DFT results

SrLaSn₈ (Amm2)
functional: MACE-MPA-0 (machine-learned potential)
formation energy from the elements: -0.39 eV atom⁻¹

PtAuSn8 (C222)
functional: DFT-r2SCAN
formation energy from the elements: -0.09 eV atom⁻¹

PtNiGeSi (Pmc2₁)
functional: DFT-PBE
remark: doubtful: it includes the strain energy of another functional's geometry
formation energy from the elements: -0.45 eV atom⁻¹

PdPt₃Ge₂Si₂ (Pm)
functional: DFT-PBE
remark: doubtful: it includes the strain energy of another functional's geometry
formation energy from the elements: -0.51 eV atom⁻¹

YLaSi₂O₇ (C2)
functional: DFT-PBEsol
formation energy from the elements: -3.27 eV atom⁻¹

Sc5AlN6 (C2/m)
functional: PW91
remark: doubtful: it includes the strain energy of another functional's geometry
formation energy from the elements: -1.80 eV atom⁻¹

TaNb3S8 (P-3m1)
functional: r2SCAN+D3(BJ)
formation energy from the elements: -1.26 eV atom⁻¹

Sn3SeTe2 (P-3m1)
functional: DFT (LDA)
remark: doubtful: it includes the strain energy of another functional's geometry
formation energy from the elements: -0.29 eV atom⁻¹

GaNb4Se8 (F-43m)
functional: DFT-PBEsol
formation energy from the elements: -0.85 eV atom⁻¹

Ga₄Al₄Si₃GeO₂₀ (P1)
functional: DFT-r2SCAN
formation energy from the elements: -2.69 eV atom⁻¹

HfSn₄S₁₀ (C2/m), 2D sheet, 1 layer
functional: r2SCAN+rVV10
remark: doubtful: it includes the strain energy of another functional's geometry
formation energy from the elements: -0.74 eV atom⁻¹

NiPt₃GeSi₃ (Pm)
functional: DFT-PBEsol
remark: doubtful: it includes the strain energy of another functional's geometry
formation energy from the elements: -0.62 eV atom⁻¹